Calculated properties

Calculations on BiIr₂SbSe₂ in P2₁, no. 4 with r²SCAN yield a threshold energy for strong absorption (10 per micrometer) of 1.616 eV, a reflectance (589 nm) of 52.22 %, a real refractive index (589 nm) of 5.349, an extinction coefficient k at 589 nm of 2.114, a real refractive index (193 nm) of 1.716 and an extinction coefficient k at 193 nm of 2.457. Calculations on Cd8Zr3TiO16 in P2 with r²SCAN yield a threshold energy for strong absorption (10 per micrometer) of 3.484 eV, a reflectance (589 nm) of 14.40 %, a real refractive index (589 nm) of 2.223, an extinction coefficient k at 589 nm of 0.000, a real refractive index (193 nm) of 1.996 and an extinction coefficient k at 193 nm of 1.036. With r²SCAN, we obtain for BaN₃Cl in P2₁/m, no. 11 a threshold energy for strong absorption (10 per micrometer) of 4.889 eV, a reflectance (589 nm) of 10.66 %, a real refractive index (589 nm) of 1.970, an extinction coefficient k at 589 nm of 0.000, a real refractive index (193 nm) of 0.965 and an extinction coefficient k at 193 nm of 1.128. Calculations on Os4SiGe3 in R3 with HSEsol yield a threshold energy for strong absorption (10 per micrometer) of 1.462 eV, a reflectance (589 nm) of 46.94 %, a real refractive index (589 nm) of 5.110, an extinction coefficient k at 589 nm of 1.090, a real refractive index (193 nm) of 3.287 and an extinction coefficient k at 193 nm of 2.353. Calculations on WCrInScO₈ in P3m1, no. 156 with HSE yield a threshold energy for strong absorption (10 per micrometer) of 3.448 eV, a reflectance (589 nm) of 11.10 %, a real refractive index (589 nm) of 1.999, an extinction coefficient k at 589 nm of 0.000, a real refractive index (193 nm) of 2.366 and an extinction coefficient k at 193 nm of 1.145. With HSE, we obtain for GaAl₃InSb₅ in Cm, no. 8 a threshold energy for strong absorption (10 per micrometer) of 2.258 eV, a reflectance (589 nm) of 37.57 %, a real refractive index (589 nm) of 4.143, a real refractive index (193 nm) of 0.921 and an extinction coefficient k at 193 nm of 2.427. Calculations on Os4Si3Ge in R3 with r²SCAN yield a threshold energy for strong absorption (10 per micrometer) of 1.173 eV, a reflectance (589 nm) of 47.12 %, a real refractive index (589 nm) of 4.662, an extinction coefficient k at 589 nm of 1.791, a real refractive index (193 nm) of 3.286 and an extinction coefficient k at 193 nm of 2.320. With GGA-PBEsol, we obtain for ZnCaPbS₃ in Cmcm, no. 63 a threshold energy for strong absorption (10 per micrometer) of 2.704 eV, a reflectance (589 nm) of 28.45 %, a real refractive index (589 nm) of 3.285, an extinction coefficient k at 589 nm of 0.053, a real refractive index (193 nm) of 1.278 and an extinction coefficient k at 193 nm of 1.744. With LDA, we obtain for PdBa₃O₄ in I4/mmm, no. 139 a threshold energy for strong absorption (10 per micrometer) of 3.128 eV, a reflectance (589 nm) of 21.43 %, a real refractive index (589 nm) of 2.724, an extinction coefficient k at 589 nm of 0.010, a real refractive index (193 nm) of 1.925 and an extinction coefficient k at 193 nm of 1.175. With HSEsol, we obtain for FeSi-type OsSi in P213 a threshold energy for strong absorption (10 per micrometer) of 1.575 eV, a reflectance (589 nm) of 42.36 %, a real refractive index (589 nm) of 4.510, an extinction coefficient k at 589 nm of 0.969, a real refractive index (193 nm) of 3.400 and an extinction coefficient k at 193 nm of 1.620. Calculations on GaGeS₃ in P-31m, no. 162 with BEEF-vdW yield a threshold energy for strong absorption (10 per micrometer) of 2.173 eV, a reflectance (589 nm) of 33.41 %, a real refractive index (589 nm) of 3.718, an extinction coefficient k at 589 nm of 0.277, a real refractive index (193 nm) of 2.228 and an extinction coefficient k at 193 nm of 1.943. With GGA-PBEsol, we obtain for the Hf_Ge defect in Ge₃Si₃N₈ in P-6, no. 174 (1 out of 6) a threshold energy for strong absorption (10 per micrometer) of 4.422 eV, a reflectance (589 nm) of 15.87 %, a real refractive index (589 nm) of 2.324, an extinction coefficient k at 589 nm of 0.000, a real refractive index (193 nm) of 2.720 and an extinction coefficient k at 193 nm of 0.913. Calculations on K₄TlCs₃S₄ in Pm, no. 6 with GGA-PBEsol yield a threshold energy for strong absorption (10 per micrometer) of 2.528 eV, a reflectance (589 nm) of 19.87 %, a real refractive index (589 nm) of 2.608, an extinction coefficient k at 589 nm of 0.004, a real refractive index (193 nm) of 1.398 and an extinction coefficient k at 193 nm of 1.004. Calculations on PbSnO3 in C2/m with revTPSS yield a threshold energy for strong absorption (10 per micrometer) of 2.889 eV, a reflectance (589 nm) of 19.20 %, a real refractive index (589 nm) of 2.560, an extinction coefficient k at 589 nm of 0.002, a real refractive index (193 nm) of 2.118 and an extinction coefficient k at 193 nm of 1.307. With r²SCAN, we obtain for Cu₂BeGeS₄ in C2, no. 5 a threshold energy for strong absorption (10 per micrometer) of 1.991 eV, a reflectance (589 nm) of 33.44 %, a real refractive index (589 nm) of 3.529, an extinction coefficient k at 589 nm of 0.834, a real refractive index (193 nm) of 2.324 and an extinction coefficient k at 193 nm of 1.258. Calculations on Li₄SiGeS₆ in Cm, no. 8 with DD-RSH-CAM yield a threshold energy for strong absorption (10 per micrometer) of 5.080 eV, a reflectance (589 nm) of 13.45 %, a real refractive index (589 nm) of 2.158, an extinction coefficient k at 589 nm of 0.000, a real refractive index (193 nm) of 3.199 and an extinction coefficient k at 193 nm of 0.780.